r²SCAN predicts that Zr10MnSb5 (zirconium manganese antimonide) (I422, tetragonal) has an elongation of the crystal's equilibrium form of 1, a flatness of the Wulff construction of 1, an area fraction of the dominant facet family in the Wulff shape of 18 %, a Wulff-averaged surface energy of 1.48 J m⁻², an E_form (5 nm NP) of -0.465 eV per atom and an equilibrium morphology sphericity of 0.97.

r²SCAN gives Ti10Hg7N6 (titanium mercury nitride) (P63/mmc, hexagonal) an elongation of the crystal's equilibrium form of 1, a flatness of the Wulff construction of 1.68, an area fraction of the dominant facet family in the Wulff shape of 38 %, a Wulff-averaged surface energy of 1.35 J m⁻², an E_form (5 nm NP) of -0.952 eV per atom and an equilibrium morphology sphericity of 0.88.

r²SCAN predicts that AgPdTeO6 (P-31c) has an elongation of the crystal's equilibrium form of 1, a flatness of the Wulff construction of 1.81, a Wulff-averaged surface energy of 0.79 J m⁻², an E_form (5 nm NP) of -0.556 eV per atom and an equilibrium morphology sphericity of 0.88.

r²SCAN+rVV10 predicts that Bi3Te (bismuth telluride) (Pmm2, orthorhombic) (remark: with most of the surface rearranged) has an elongation of the crystal's equilibrium form of 1.07, a flatness of the Wulff construction of 1, an area fraction of the dominant facet family in the Wulff shape of 22 %, a Wulff-averaged surface energy of 0.34 J m⁻², an E_form (5 nm NP) of 0.066 eV per atom and an equilibrium morphology sphericity of 0.96.

r²SCAN+rVV10 gives CsRbSiTe3 (P2/m, monoclinic) an elongation of the crystal's equilibrium form of 1.15, a flatness of the Wulff construction of 1.21, an area fraction of the dominant facet family in the Wulff shape of 44 %, a Wulff-averaged surface energy of 0.20 J m⁻², an E_form (5 nm NP) of -0.746 eV per atom and an equilibrium morphology sphericity of 0.90.

r²SCAN predicts that intermetallic CoGa3 (P42/mnm, tetragonal) has an elongation of the crystal's equilibrium form of 1, a flatness of the Wulff construction of 1.05, a Wulff-averaged surface energy of 1.12 J m⁻², an E_form (5 nm NP) of -0.050 eV per atom and an equilibrium morphology sphericity of 0.93.

r²SCAN predicts that AlZr3GeSiSe3 (Pm) has an elongation of the crystal's equilibrium form of 1.02, a flatness of the Wulff construction of 4.49, an area fraction of the dominant facet family in the Wulff shape of 68 %, a Wulff-averaged surface energy of 0.60 J m⁻², an E_form (5 nm NP) of -1.026 eV per atom and an equilibrium morphology sphericity of 0.65.

r²SCAN gives RbBa4O4 (rubidium barium oxide) (P4/nmm, tetragonal) an elongation of the crystal's equilibrium form of 1 and an area fraction of the dominant facet family in the Wulff shape of 94 %.

r²SCAN gives RbNaCaLu4O8 (P21/m, monoclinic) an elongation of the crystal's equilibrium form of 1.03, a flatness of the Wulff construction of 2.87, an area fraction of the dominant facet family in the Wulff shape of 55 %, a Wulff-averaged surface energy of 0.62 J m⁻², an E_form (5 nm NP) of -3.189 eV per atom and an equilibrium morphology sphericity of 0.72.

r²SCAN predicts that HfTaC2 (hafnium tantalum carbide) (Fd-3m, cubic) has an elongation of the crystal's equilibrium form of 1, a flatness of the Wulff construction of 1, a Wulff-averaged surface energy of 1.79 J m⁻² and an E_form (5 nm NP) of -0.735 eV per atom.

r²SCAN predicts that Ta8N13 (C2/m) has an elongation of the crystal's equilibrium form of 1.06, a flatness of the Wulff construction of 1.22, an area fraction of the dominant facet family in the Wulff shape of 48 %, a Wulff-averaged surface energy of 1.21 J m⁻², an E_form (5 nm NP) of -1.103 eV per atom and an equilibrium morphology sphericity of 0.87.

r²SCAN+rVV10 predicts that Ag10Te (Cmcm) has an elongation of the crystal's equilibrium form of 1.02, a flatness of the Wulff construction of 2.37, an area fraction of the dominant facet family in the Wulff shape of 54 %, a Wulff-averaged surface energy of 0.73 J m⁻², an E_form (5 nm NP) of 0.119 eV per atom and an equilibrium morphology sphericity of 0.80.

r²SCAN gives CaWO4 (P2/c) an elongation of the crystal's equilibrium form of 1.35, a flatness of the Wulff construction of 1.44, an area fraction of the dominant facet family in the Wulff shape of 33 %, a Wulff-averaged surface energy of 0.55 J m⁻², an E_form (5 nm NP) of -2.782 eV per atom and an equilibrium morphology sphericity of 0.86.

r²SCAN+rVV10 gives intermetallic Li4Sn (R-3m, rhombohedral) an elongation of the crystal's equilibrium form of 1.11, a flatness of the Wulff construction of 1, an area fraction of the dominant facet family in the Wulff shape of 44 %, a Wulff-averaged surface energy of 0.57 J m⁻², an E_form (5 nm NP) of -0.300 eV per atom and an equilibrium morphology sphericity of 0.92.

r²SCAN gives intermetallic Co3Ru (P-6m2, hexagonal) an elongation of the crystal's equilibrium form of 1.03, a flatness of the Wulff construction of 1, an area fraction of the dominant facet family in the Wulff shape of 35 %, a Wulff-averaged surface energy of 2.35 J m⁻², an E_form (5 nm NP) of 0.365 eV per atom and an equilibrium morphology sphericity of 0.95.

r²SCAN gives Ra4TiO6 (radium titanium oxide) (C2/m, monoclinic) an elongation of the crystal's equilibrium form of 1.08, a flatness of the Wulff construction of 1.63, an area fraction of the dominant facet family in the Wulff shape of 48 %, a Wulff-averaged surface energy of 0.47 J m⁻², an E_form (5 nm NP) of -2.830 eV per atom and an equilibrium morphology sphericity of 0.81.

r²SCAN predicts that Hf2As (hafnium arsenide) (Pnnm, orthorhombic) has an elongation of the crystal's equilibrium form of 1.02, a flatness of the Wulff construction of 1.06, an area fraction of the dominant facet family in the Wulff shape of 16 %, a Wulff-averaged surface energy of 1.81 J m⁻², an E_form (5 nm NP) of -0.625 eV per atom and an equilibrium morphology sphericity of 0.95.

r²SCAN+rVV10 gives Zr3Si3TeSe2 (P4/nmm, tetragonal) an elongation of the crystal's equilibrium form of 1, a flatness of the Wulff construction of 6.01, an area fraction of the dominant facet family in the Wulff shape of 74 %, a Wulff-averaged surface energy of 0.53 J m⁻², an E_form (5 nm NP) of -0.988 eV per atom and an equilibrium morphology sphericity of 0.57.

r²SCAN predicts that RbSc2Hf5N8 (rubidium scandium hafnium nitride) (P-3m1, trigonal) has an elongation of the crystal's equilibrium form of 1, an area fraction of the dominant facet family in the Wulff shape of 68 % and an equilibrium morphology sphericity of 0.63.

r²SCAN predicts that Gd4TiO4Se4 (C2/m) has an elongation of the crystal's equilibrium form of 1.1, a flatness of the Wulff construction of 1.62, an area fraction of the dominant facet family in the Wulff shape of 33 %, a Wulff-averaged surface energy of 0.67 J m⁻², an E_form (5 nm NP) of -2.781 eV per atom and an equilibrium morphology sphericity of 0.87.

r²SCAN gives Hf2ZrPbB5 (hafnium zirconium lead boride) (Cmmm, orthorhombic) an elongation of the crystal's equilibrium form of 1.11, a flatness of the Wulff construction of 4.69, an area fraction of the dominant facet family in the Wulff shape of 72 %, a Wulff-averaged surface energy of 0.99 J m⁻², an E_form (5 nm NP) of -0.727 eV per atom and an equilibrium morphology sphericity of 0.62.

r²SCAN+rVV10 gives intermetallic BaHfAu2Ga2 (P-6m2, hexagonal) an elongation of the crystal's equilibrium form of 1, a flatness of the Wulff construction of 1.35, an area fraction of the dominant facet family in the Wulff shape of 41 %, a Wulff-averaged surface energy of 1.27 J m⁻², an E_form (5 nm NP) of -0.445 eV per atom and an equilibrium morphology sphericity of 0.95.

r²SCAN predicts that SrCa4O5 (strontium calcium oxide) (C2/m, monoclinic) has an elongation of the crystal's equilibrium form of 1.01, a flatness of the Wulff construction of 1, an area fraction of the dominant facet family in the Wulff shape of 67 %, a Wulff-averaged surface energy of 0.73 J m⁻², an E_form (5 nm NP) of -3.052 eV per atom and an equilibrium morphology sphericity of 0.81.

r²SCAN gives BaCa3La6Sc4Mg6Ge10H6 (P4mm, tetragonal) an elongation of the crystal's equilibrium form of 1, a flatness of the Wulff construction of 1.82, an area fraction of the dominant facet family in the Wulff shape of 47 %, a Wulff-averaged surface energy of 0.89 J m⁻², an E_form (5 nm NP) of -0.575 eV per atom and an equilibrium morphology sphericity of 0.85.

r²SCAN+rVV10 gives Nd7B8C8Te2SeS2 (P1, triclinic) an elongation of the crystal's equilibrium form of 1, a flatness of the Wulff construction of 4.39, an area fraction of the dominant facet family in the Wulff shape of 63 %, a Wulff-averaged surface energy of 0.69 J m⁻², an E_form (5 nm NP) of -0.831 eV per atom and an equilibrium morphology sphericity of 0.65.

r²SCAN gives TlSc8Se3S9 (Pm) an elongation of the crystal's equilibrium form of 1.11, a flatness of the Wulff construction of 4.31, an area fraction of the dominant facet family in the Wulff shape of 69 %, a Wulff-averaged surface energy of 0.24 J m⁻², an E_form (5 nm NP) of -1.961 eV per atom and an equilibrium morphology sphericity of 0.61.

r²SCAN predicts that Ca2RuO4 (calcium ruthenium oxide) (P21/c, monoclinic) has an elongation of the crystal's equilibrium form of 1.04, a flatness of the Wulff construction of 1.16, an area fraction of the dominant facet family in the Wulff shape of 30 %, a Wulff-averaged surface energy of 1.14 J m⁻², an E_form (5 nm NP) of -2.260 eV per atom and an equilibrium morphology sphericity of 0.91.

r²SCAN gives LiV7O16 (P21/m) an elongation of the crystal's equilibrium form of 1.04, a flatness of the Wulff construction of 1.51, an area fraction of the dominant facet family in the Wulff shape of 39 %, a Wulff-averaged surface energy of 0.58 J m⁻², an E_form (5 nm NP) of -2.499 eV per atom and an equilibrium morphology sphericity of 0.85.

r²SCAN gives La3InHf5Se3S10 (Fmm2, orthorhombic) an elongation of the crystal's equilibrium form of 1.14, a flatness of the Wulff construction of 8.47 and an area fraction of the dominant facet family in the Wulff shape of 83 %.

r²SCAN predicts that CsPaO3 (cesium protactinium oxide) (P63/mmc, hexagonal) has an elongation of the crystal's equilibrium form of 1.34, a flatness of the Wulff construction of 1, an area fraction of the dominant facet family in the Wulff shape of 56 %, a Wulff-averaged surface energy of 0.78 J m⁻², an E_form (5 nm NP) of -3.162 eV per atom and an equilibrium morphology sphericity of 0.93.

r²SCAN predicts that Zr2Nb2C3 (C2/m) has an elongation of the crystal's equilibrium form of 1.02, a flatness of the Wulff construction of 1.05, an area fraction of the dominant facet family in the Wulff shape of 58 %, a Wulff-averaged surface energy of 2.14 J m⁻², an E_form (5 nm NP) of -0.576 eV per atom and an equilibrium morphology sphericity of 0.85.

r²SCAN predicts that Pb12O17 (P-1) has an elongation of the crystal's equilibrium form of 1.02, a flatness of the Wulff construction of 1.1, an area fraction of the dominant facet family in the Wulff shape of 30 %, a Wulff-averaged surface energy of 0.46 J m⁻², an E_form (5 nm NP) of -1.038 eV per atom and an equilibrium morphology sphericity of 0.88.